DFT results

compound; space group; functional; result
La3MnGa3; C2/m; DFT (r2SCAN); "C11 68.7 GPa; C12 45.1 GPa; C13 36.4 GPa; C22 98.4 GPa; C23 22.1 GPa; C33 87.7 GPa"
Ba₅(AsO₄)₃Cl; P6₃/m; DFT (r2SCAN); "C11 91.5 GPa; C12 33.9 GPa; C13 45.1 GPa; C33 123 GPa; C44 29.7 GPa"
Pt₃CuB; C2/m; DFT (r2SCAN); C46 3.1 GPa
Y₃Pt₂AgIn₃; P-62m; DFT (r2SCAN); "C11 163 GPa; C12 62.5 GPa; C13 80.7 GPa; C33 118 GPa; C44 59.3 GPa"